{"formula": "model 2 of the amorphous SiO₂/amorphous InGaZnO₄ heterostructure", "case": "O vacancy with 2 N in place of 2 O beside it (charge +6; 4.0 Å into the amorphous InGaZnO4 from the interface; nearest its centre are N at 1.0 Å, N at 1.0 Å and O at 2.6 Å) in a stack", "xc": "PBEsol on HSE06 geometries", "remark": "atoms' shifts narrowly missed their lab check; one small model of the interface; includes a wider rearrangement of the stack; an unsure alignment; atoms move off their sites; the defect has rebonded away from its first site", "initial-state O 1s BE shift due to the defect for the atom with the lower of 2 distinct values 2.6 Å from its center [eV]": 0.84, "defect-induced O 1s XPS binding energy shift in the initial-state approximation for the one atom of the higher-valued of 2 types located 2.6 Å from the center of the defect [eV]": 1.72, "initial-state O 1s binding energy shift due to the defect, for a single atom 2.8 Å from the defect centre [eV]": 0.60, "initial-state O 1s binding energy shift due to the defect, for a single atom 2.9 Å from the defect centre [eV]": 0.57, "initial-state Ga 2p binding energy shift due to the defect, for a single atom 3.0 Å from the defect centre [eV]": 1.22, "initial-state O 1s binding energy shift due to the defect, for a single atom 3.1 Å from the defect centre [eV]": 1.02}